{"formula": "rock-salt sodium hydride", "case": "(100)-oriented surface, terminated by NaH over NaH, from the bulk band edges", "xc": "DFT-r2SCAN", "electron affinity [eV]": 0.19}
{"formula": "Cd2Se3TeZn2", "sg": "C2", "case": "(30-1)-oriented surface, terminated by Cd2Se3TeZn2 over Cd2Se3TeZn2", "xc": "r2SCAN+rVV10", "computed gap at face [eV]": 1.27}